{"formula": "In2BaCl2Br2", "sg": "C2/m", "case": "on the lattice of In2PbCl2Br2", "xc": "LDA", "theoretical band-gap energy [eV]": 2.2}